Computed values

r²SCAN run on amorphous In-Ga-Zn-O (In:Ga:Zn = 2:3:1), O atom (bonded to 2 Ga and 1 Zn; 3.06 Å from the defect) at an O vacancy with one H 3.9 Å away (charge -1; as H on metal; the missing O was bonded to 1 In, 2 Ga and 1 Zn; the metals nearest to the vacant site are Zn at 1.5 Å, Ga at 1.8 Å, Ga at 2.1 Å, Zn at 2.6 Å and In at 3.6 Å) (remark: not checked against measurements; a learned potential made the glass; metals trap two of the electrons, and in HSE06 such forms are almost never as stable as charge +1; without the cell's charged background, about 0.2 eV higher per unit of positive charge; with the core hole its sign may differ) finished: initial-state O 1s binding-energy shift (relative to its element's mean in the defect-free film) = -0.33 eV, initial-state O 1s binding-energy shift (relative to the same atom without the defect) = 0.09 eV
HSE06 run on zinc-blende AlAs, O_As–Si_Al center, global-minimum configuration found for each charge state (remark: not checked against measurements) finished: lowest principal value of the elastic dipole (positive if it expands the crystal) (charge +1, Fermi level at the valence band top) = -17.4 eV, middle principal value of the elastic dipole (positive if it expands the crystal) (charge +1, Fermi level at the valence band top) = -17.4 eV, highest principal value of the elastic dipole (positive if it expands the crystal) (charge +1, Fermi level at the valence band top) = 0.6 eV
r²SCAN run on amorphous In-Ga-Zn-O (In:Ga:Zn = 1:4:1), Ga atom (with a share of the trapped electrons; neighbours O at 1.88, 1.95 and 1.97 Å; nearest metal In at 2.91 Å; 1.35 Å from the defect) at an O vacancy with one H 2.6 Å away (charge -1; as H on metal; the missing O was bonded to 1 In and 2 Ga; the metals nearest to the vacant site are Ga at 1.4 Å, In at 1.9 Å, Ga at 2.1 Å, Zn at 3.1 Å and Ga at 3.4 Å) (remark: such values missed their lab check; a learned potential made the glass; metals trap two of the electrons, and in HSE06 such forms are almost never as stable as charge +1) finished: quadrupole coupling C_Q of ⁷¹Ga = -21.1 MHz, field-gradient asymmetry η = 0.48
r²SCAN on r²SCAN+rVV10 geometries run on bare monoclinic HfO2(-111), surface Hf atom (bonded to 6 O, and to Cl of the adsorbate; 1.3 Å below the adsorbate-free surface's top heavy atom; one of 3 alike) beside the adsorbed product of the step TiCl3* → TiCl2* + Cl* (earlier: TiCl4 dissociates at its bond to Cl), coverage 0.76 per nm² (remark: the product may have lower forms) finished: Bader charge of Hf (ground state) = 2.62 e, Bader charge of Hf (with the core hole, counting its charge) = 2.74 e, range of the initial-state Hf 4f7/2 shifts over the like atoms (highest less lowest) = 0.35 eV
PBEsol ΔSCF on HSE06 geometries run on SiO2 on polar GaN surfaces, N atom (bonded to 4 Ga at 1.93 to 1.97 Å; 3.9 Å from the defect's centre; 1.4 Å into the GaN from the interface at the Ga face (0001) of GaN) at an O vacancy with added 2 F (charge 0; 0.9 Å into the amorphous SiO2 from the interface at the Ga face (0001) of GaN) in a stack (remark: atoms' shifts narrowly missed their lab check; one small model of the interface) finished: core-level N 1s binding-energy shift (relative to the mean line inside the GaN without the defect) = -0.13 eV, initial-state part of the N 1s shift (relative to the mean line inside the GaN without the defect) = -0.23 eV, final-state (screening) part of the N 1s shift (relative to the mean line inside the GaN without the defect) = 0.10 eV
rev-vdW-DF2 run on conversion of 5 gaseous Mo(CO)6 and one gaseous Si3H8 into solid Mo5Si3, 30 gaseous CO and 4 gaseous H2 (remark: this method missed its lab check, putting depositions too far uphill) finished: electronic reaction energy = 21.58 eV, reaction free energy with each gas at 1 bar (200 °C) = 1.36 eV, reaction free energy with each gas at 1 bar (300 °C) = -2.48 eV, reaction free energy with each gas at 1 bar (400 °C) = -6.26 eV
harmonic transition-state theory on RPBE//rev-vdW-DF2 run on reaction Cu(hfac)(vtms)* → Cu(hfac)* + vtms* on Al/Cu-terminated η2-CuAl(001) (axes b < c < a), hfac: hexafluoroacetylacetonate, vtms: vinyltrimethylsilane, SiC5H12 (remark: it probably has a faster way to split; only an estimate, as no saddle converged) finished: log10 of the forward rate constant in s⁻¹ (200 °C) = 10.6, log10 of the forward rate constant in s⁻¹ (300 °C) = 11.1, log10 of the forward rate constant in s⁻¹ (400 °C) = 11.4, log10 of the backward rate constant in s⁻¹ (300 °C, per site at unit coverages) = 5.1, log10 of the reaction probability per collision from the gas (300 °C) = 0.0
r²SCAN ΔSCF on r²SCAN+rVV10 geometries run on hydroxylated anatase TiO2(001), with 4.7 terminal OH per nm², surface O atom (bonded to H and 2 Ti, and to Ti of the adsorbate; donating an H bond to O; 1.2 Å below the adsorbate-free surface's top heavy atom) beside the adsorbed product of the step O-H* + Ti(OEt)4 → O-Ti(OEt)3* + EtOH, coverage 0.78 per nm² (remark: its lab check passed, but had no case like this; the real surface's full reconstruction is left out; the product may have lower forms) finished: core-level O 1s binding energy (from the vacuum level of the adsorbate-free surface, calibrated to one measured line) = 537.05 eV, core-level O 1s binding-energy shift (relative to the substrate's own line) = 1.40 eV, initial-state part of the O 1s shift (relative to the substrate's own line) = 0.28 eV, final-state (screening) part of the O 1s shift (relative to the substrate's own line) = 1.12 eV